Simulation summary

[PBEsol ΔSCF on r2SCAN+rVV10 geometries] clean GaN(10-10), surface Ga atom (bonded to 3 N, and to Cl of the adsorbate; 0.2 Å below the adsorbate-free surface's top heavy atom; one of 2 alike) beside reacted SiHCl3 (split into Cl2HSi (on Ga and N) and Cl (on Ga)), coverage 1.01 per nm² (remark: its lab check passed, but had no case like this; other products may be lower): binding energy offset of the gallium 2p3/2 photoemission peak from the substrate's own peak = 0.42 eV
[rev-vdW-DF2] TaBr5(ads) → TaBr4(ads) + Br(ads) on Al-terminated Al3Ta(110), CH3CH(CH2)CH3-precovered at 3.6 nm⁻², 1.4 nm² cell (remark: this method missed its lab check on clean surfaces' barriers; the layer rearranges into a higher form than its reference, and a lower one may exist): reaction barrier measured from the adsorbed reactant = 0.53 eV
[rev-vdW-DF2//r2SCAN+rVV10] Ge(100)-(2×1), with one H on each dimer atom, after adsorbing 4.7 HCl per nm², 1.28 nm² cell (remark: a rebuilt layer, which a real surface needn't reach; r2SCAN+rVV10 missed its lab check on level shifts): vacuum level shift relative to the unmodified surface, referenced to the electrostatic potential deep in the slab = 0.97 eV
[optB88-vdW//rev-vdW-DF2] SiI3OCH3(ads) → SiI2OCH3(ads) + I(ads) on NbSi2(10-12) (Si termination, O precoverage 11.7 nm⁻²), 1.53 nm² cell (remark: the same calculation in rev-vdW-DF2 missed its lab check on clean surfaces' barriers; the layer has a lower arrangement that the search missed; the surface itself rearranges; the layer rearranges into a higher form than its reference, and a lower one may exist; may include a further rebuilding of the surface; any barrier to entering the layer is left out): transition-state energy referenced to the vapor-phase reactant = -0.52 eV
[r2SCAN] amorphous 4:1:1 indium-gallium-zinc oxide, In atom (bonded to 5 O; 3.76 Å from the defect) at an O vacancy holding one H (charge -1; as H on metal; the missing O was bonded to 4 In; nearest metals In at 1.8 Å, In at 2.1 Å, In at 2.5 Å, In at 2.5 Å and Ga at 3.4 Å) (remark: such values missed their lab check, which had only other elements; a learned potential made the glass; it may ionize in a larger cell; metals trap two of the electrons, and in HSE06 such forms are almost never as stable as charge +1): nuclear quadrupole interaction constant C_Q(¹¹⁵In) = 240 MHz, EFG asymmetry parameter η = 0.84
[r2SCAN+rVV10//rev-vdW-DF2] MeCp-precovered Ru(0001) (1.9 ligands/nm²) with adsorbed N2H4, 1.59 nm² cell (remark: the same calculation in rev-vdW-DF2 missed its lab check on clean surfaces; the clean surface's cell may differ in width): change in adsorbate binding energy from the clean surface (positive = weakened, negative = strengthened) = 0.67 eV
[rev-vdW-DF2] SiH3Cl(ads) → SiH3(ads) + Cl(ads) on CoSi2(111) (Si termination, Co precoverage 5.4 nm⁻²), 1.12 nm² cell (remark: this method missed its lab check on clean surfaces' barriers; an adsorbed state may be short-lived; it may split as it lands; the barrier may be too low, as DFT didn't follow the whole path): reaction barrier measured from the adsorbed reactant = 0.57 eV
[ωB97M-V//ωB97X-D3(BJ)] gaseous MoCpBr(CO)2: ground-state spin multiplicity (2S+1) = 1
[PBE0-D3(BJ)//ωB97X-D3(BJ)] gas-phase ligand exchange between ZrF4 and SiH2I2 to form ZrF3I and SiH2FI (remark: not checked against measurements): H(products) − H(reactants) at 298 K = -10.3 kJ/mol
[r2SCAN] amorphous 1:2:1 indium-gallium-zinc oxide, O atom (bonded to 1 In, 1 Ga and 1 Zn; to 2 In, 1 Ga and 1 Zn without the defect; 3.68 Å from the defect) at interstitial H (charge -1; as a hydroxyl; nearest metals Zn at 2.5 Å, Ga at 2.5 Å, Ga at 2.6 Å, Zn at 2.9 Å and Ga at 3.1 Å) (remark: not checked against measurements; a learned potential made the glass; it may ionize in a larger cell; metals trap two of the electrons, and in HSE06 such forms are almost never as stable as charge +1; includes a lasting rearrangement of the glass; without the cell's charged background, about 0.2 eV higher per unit of positive charge; with the core hole its sign may differ): initial-state O 1s binding energy relative to the average for oxygen in the defect-free film = 0.30 eV, initial-state O 1s core-level shift (CLS) from the same atom's binding energy in the pristine structure = 0.42 eV
[r2SCAN] amorphous 5:1:6 indium-gallium-zinc oxide, Zn atom (bonded to 4 O at 1.90 to 1.99 Å), defect-free, quenched sample 6 (remark: such values missed their lab check; a learned potential made the glass): C_Q (e²qQ/h) of ⁶⁷Zn = 22.0 MHz, EFG asymmetry parameter η = 0.26
[B3LYP-D4/C-PCM with no outer waters] [Ru(C2H3N3)2(OH)(H2O)3]²⁺ in aqueous solution, octahedral, doublet, ligand bound by 2 ring N, protonated at ring N ×2; ligand, in any protonation state: 1,2,4-triazole: largest harmonic wavenumber = 3799 cm^-1
[r2SCAN+rVV10//rev-vdW-DF2] reaction Ti(N(CH3)2)2Cl2* → Ti(CH3NCH2)(N(CH3)2)Cl2* + H* on Al-terminated γ-TiAl(110) precovered with 5.8 C2H5 per nm², 1.37 nm² cell (remark: the same calculation in rev-vdW-DF2 missed its lab check on clean surfaces' barriers; the surface itself rearranges; the energy of spin polarization is rev-vdW-DF2's; may include a further rebuilding of the surface; the slab's lower magnetic state isn't used): reaction barrier measured from the adsorbed reactant = 2.08 eV, transition-state energy referenced to the vapor-phase reactant = 1.49 eV
[r2SCAN] amorphous In-Ga-Zn oxide (In:Ga:Zn = 3:2:1), Zn atom (bonded to 6 O; to 5 O without the defect; 2.61 Å from the defect) at interstitial H (charge -1; as a hydroxyl; nearest metals Zn at 2.4 Å, Zn at 2.6 Å, Ga at 2.7 Å, In at 2.7 Å and In at 3.0 Å) (remark: not checked against measurements; a learned potential made the glass; metals trap two of the electrons, and in HSE06 such forms are almost never as stable as charge +1; includes a lasting rearrangement of the glass; without the cell's charged background, about 0.2 eV higher per unit of positive charge; with the core hole its sign may differ): initial-state Zn 1s binding energy relative to the average for zinc in the defect-free film = -0.69 eV, initial-state Zn 1s core-level shift (CLS) from the same atom's binding energy in the pristine structure = -0.60 eV
[LAK ΔSCF on r2SCAN geometries] amorphous In-Ga-Zn oxide (In:Ga:Zn = 3:1:2), In atom (neighbours O at 2.08, 2.17, 2.18, 2.24 and 2.26 Å; H at 1.96 Å; nearest metal In at 3.16 Å; 1.96 Å from the defect) at an O vacancy holding two H (charge +2; as one H on metal and a hydroxyl; the missing O was bonded to 4 In; nearest metals In at 2.1 Å, In at 2.3 Å, In at 2.3 Å, In at 2.6 Å and Ga at 3.5 Å) (remark: not checked against measurements; a learned potential made the glass; without the cell's charged background, about 0.2 eV higher per unit of positive charge): In 3d core-level binding energy shift relative to the In average in the defect-free film = -0.10 eV
[ωB97X-V] the transition state of the gas-phase addition Mo((CH3)3CN)2Cl2 + N2H4 → Mo((CH3)3CNH)((CH3)3CN)(NH2NH)Cl2, singlet path: r(H–N) for the bond being broken = 1.29 angstrom, bond order (Mayer) of the H–N bond undergoing cleavage = 0.44, Mo-N distance (forming bond) = 2.18 angstrom, Mayer bond order between the bond-forming Mo and N atoms = 1.00, H-N distance (forming bond) = 1.31 angstrom, Mayer bond order between the bond-forming H and N atoms = 0.43
[optB86b-vdW] bilayer of α-In2Se3-type Ga2Te3 (fourfold side down) on α-In2Se3-type Ga2Te3 (fourfold side up) sliding from AcBbA BaAcB to AcBbA CbBaC stacking, sites lettered from the bottom, anions in capitals (remark: not checked against measurements; rough, as the gap is nearly or fully closed; a layer's own planes slip at some shifts, so it may keep its form only by symmetry; sensitive to the choice of valence shells): interlayer binding energy (in AcBbA CbBaC stacking) = 19.42 meV/Å²
[r2SCAN] zinc-blende GaAs, S–vacancy complex (S_As–V_As), net spin 0 μB at charge +2 and 1 μB at charge +1 (remark: one charge is never the lowest (negative U); the pair isn't bound at some charges; such values missed their lab check): reorganisation energy λ for q = +2, starting at the q = +1 equilibrium geometry = 0.54 eV, reorganisation energy λ for q = +1, starting at the q = +2 equilibrium geometry = 0.50 eV
[HSE06-D3(BJ)//r2SCAN+rVV10] hydroxylated hexagonal La2O3(0001), with 10.0 OH per nm², reaction O-TaCl4* + H2O → O-TaCl3(OH)* + HCl (co-reactant's ligand exchange; following O-H* + TaCl5 → O-TaCl4* + HCl; the grafted Ta is bonded to two O of the surface; one surface proton has also moved), 1.20 nm² cell (remark: not checked against measurements): reaction energy ΔE, separated reactants → separated products = 0.37 eV, reaction energy from separated reactants to separated products, best site found = 0.29 eV, reaction energy excluding product desorption (separated reactants to adsorbed products) = -0.11 eV, E_des of the gaseous product = 0.48 eV
[r2SCAN] SiC [P63mc], Nb_Si at a 90° Si-core Shockley partial on the (0001) basal plane, 4H polytype, Burgers vector 1/3⟨1-100⟩, line along ⟨11-20⟩, glide plane (0001), core structure: glide set, with the double-period reconstruction, one defect per 12.3 Å of line (remark: this method missed its lab check in Si): E_b to the dislocation (q = +1, E_b > 0 attractive) = 1.06 eV, E_b to the dislocation (q = 0, E_b > 0 attractive) = 1.54 eV, E_b to the dislocation (q = -1, E_b > 0 attractive) = 1.71 eV
[r2SCAN molecular dynamics] AlF3, Al PKA, α-AlF3 structure, bonded to 6 F, 176-atom cell at 0 K, kicked along [-0.28 1 -0.72 -0.28], 24° from pointing at a bonded neighbour, on a line that passes 0.8 Å from the F atom 1.6 Å ahead: maximum displacement of the primary knock-on atom after a recoil of 11.9 eV = 1.12 angstrom, maximum displacement of the primary knock-on atom after a recoil of 17.2 eV = 2.01 angstrom, maximum displacement of the primary knock-on atom after a recoil of 20.6 eV = 2.36 angstrom, maximum displacement of the primary knock-on atom after a recoil of 24.8 eV = 2.72 angstrom, maximum displacement of the primary knock-on atom after a recoil of 29.7 eV = 3.22 angstrom, maximum displacement of the primary knock-on atom after a recoil of 35.7 eV = 4.02 angstrom
[LAK ΔSCF on r2SCAN geometries] amorphous In-Ga-Zn oxide (In:Ga:Zn = 1:3:6), Zn atom (neighbours O at 1.93, 2.11, 2.14 and 2.48 Å; H at 1.64 Å; nearest metal Ga at 2.82 Å; 1.64 Å from the defect) at an O vacancy holding two H (charge 0; as two H on metals; the missing O was bonded to 3 In and 1 Zn; nearest metals Zn at 2.3 Å, In at 2.3 Å, In at 2.4 Å, In at 2.5 Å and In at 3.0 Å) (remark: not checked against measurements; a learned potential made the glass): Zn 2p core-level binding energy shift relative to the Zn average in the defect-free film = 0.35 eV
[PBEsol + Kubo-Greenwood] W [Im-3m], random distribution of Ir on the W sublattice, 12.0 per 100 lattice sites, atoms at rest, averaged over directions: ρ_0 = 51.7 μΩ·cm, ratio of residual resistivity ρ_0 to defect content = 4.3 μΩ cm per % of sites
[binary-encounter-Bethe (BEB) theory on G0W0 levels//ωB97X-D3(BJ)] gaseous HfBr2, name: hafnium dibromide (remark: not checked against measurements; spin-contaminated): total ionization cross section at an incident electron energy of 50 eV = 13.9 Å², total ionization cross section at an incident electron energy of 70 eV = 13.8 Å², total ionization cross section at an incident electron energy of 100 eV = 12.8 Å², total ionization cross section at an incident electron energy of 200 eV = 9.46 Å², total ionization cross section at an incident electron energy of 500 eV = 5.28 Å², total ionization cross section at an incident electron energy of 1000 eV = 3.14 Å²